Compound	Case	Theory	Remark	Quadrupole coupling C_Q of ¹⁷O [MHz]	Field-gradient asymmetry η
a-InGaZnO (In:Ga:Zn = 10:1:1)	O atom (bonded to 2 In and 1 Ga; to 3 In and 1 Ga without the defect; 2.56 Å from the defect) at an O vacancy (charge +2; the missing O was bonded to 3 In and 1 Ga; nearest metals Ga at 2.2 Å, In at 2.3 Å, In at 2.8 Å and Ga at 3.9 Å)	DFT-r2SCAN	such values missed their lab check; a learned potential made the glass; includes a lasting rearrangement of the glass	5.13	0.69